DFT results

With DFT-r2SCAN, we obtain for cubic ScNi in Pm-3m an electronic density of states near the Fermi level (within about 0.2 eV) of 0.640 states/eV per atom and a mean Fermi velocity ⟨vF⟩ of 6.237 10⁵ m/s.